- Mg2TiVWN5 (space group P63mc): r2SCAN volumetric mass density 7.01 g/cc, energy above the lowest-energy combination of other phases 25 meV atom⁻¹, crystal binding energy relative to isolated atoms 5.77 eV per atom, D(EF) 0.17 per eV per atom
- W3Si2O13 (space group P31m): r2SCAN+U volumetric mass density 5.25 g/cc, energy above the lowest-energy combination of other phases 24 meV atom⁻¹
- Sc2CuZn (space group Fm-3m): r2SCAN+rVV10 volumetric mass density 5.18 g/cc, energy above the lowest-energy combination of other phases 12 meV atom⁻¹, crystal binding energy relative to isolated atoms 3.88 eV per atom, D(EF) 0.68 per eV per atom
- orthorhombic Ba6PdTi2O11 (space group Immm): r2SCAN+rVV10 volumetric mass density 6.33 g/cc, energy above the lowest-energy combination of other phases -13 meV atom⁻¹, crystal binding energy relative to isolated atoms 5.98 eV per atom
- CsRbCdSnTe4 (space group P-42c): r2SCAN+rVV10 volumetric mass density 5.34 g/cc, energy above the lowest-energy combination of other phases 1 meV atom⁻¹, crystal binding energy relative to isolated atoms 2.86 eV per atom
- orthorhombic Cu3Mg4Hg4Ga3Te14 (space group C222): r2SCAN volumetric mass density 5.83 g/cc, energy above the lowest-energy combination of other phases 30 meV atom⁻¹, crystal binding energy relative to isolated atoms 2.64 eV per atom
- rhombohedral dizirconium carbide (Zr2C) (space group R-3m): r2SCAN volumetric mass density 6.20 g/cc, energy above the lowest-energy combination of other phases 25 meV atom⁻¹, crystal binding energy relative to isolated atoms 7.04 eV per atom, D(EF) 0.52 per eV per atom
- rhombohedral KNa3Ta2W2O12 (space group R-3m): r2SCAN volumetric mass density 7.09 g/cc, energy above the lowest-energy combination of other phases 20 meV atom⁻¹, crystal binding energy relative to isolated atoms 6.09 eV per atom, D(EF) 0.15 per eV per atom
- hexagonal rhenium triboride (ReB3) (space group P6_3/mmc): r2SCAN volumetric mass density 10.17 g/cc, energy above the lowest-energy combination of other phases 311 meV atom⁻¹, crystal binding energy relative to isolated atoms 6.50 eV per atom, D(EF) 0.50 per eV per atom
- monoclinic LaBiHf2O7 (space group Cc): r2SCAN volumetric mass density 8.54 g/cc, energy above the lowest-energy combination of other phases -3 meV atom⁻¹, crystal binding energy relative to isolated atoms 6.78 eV per atom
- rhombohedral Al3Zr10N16 (space group R-3m): r2SCAN volumetric mass density 5.62 g/cc, energy above the lowest-energy combination of other phases 147 meV atom⁻¹, crystal binding energy relative to isolated atoms 6.61 eV per atom, D(EF) 0.12 per eV per atom
- CaMg2N2 (space group P-3m1): r2SCAN volumetric mass density 2.96 g/cc, energy above the lowest-energy combination of other phases -48 meV atom⁻¹, crystal binding energy relative to isolated atoms 4.00 eV per atom
- orthorhombic CaMnSb3 (space group Pbcm): r2SCAN volumetric mass density 5.93 g/cc, energy above the lowest-energy combination of other phases 61 meV atom⁻¹, crystal binding energy relative to isolated atoms 3.09 eV per atom, D(EF) 0.23 per eV per atom
- cubic Rb2Sn2S3 (space group I2_13): r2SCAN+rVV10 volumetric mass density 3.41 g/cc, energy above the lowest-energy combination of other phases 60 meV atom⁻¹, crystal binding energy relative to isolated atoms 3.45 eV per atom
- tetragonal Hf4Ti2RhIr5Bi2Sb4 (space group P-4m2): r2SCAN volumetric mass density 12.39 g/cc, energy above the lowest-energy combination of other phases 29 meV atom⁻¹, crystal binding energy relative to isolated atoms 5.92 eV per atom
- Ga4Si2As2TeSe3 (space group P3m1): optB88-vdW volumetric mass density 4.59 g/cc, energy above the lowest-energy combination of other phases 39 meV atom⁻¹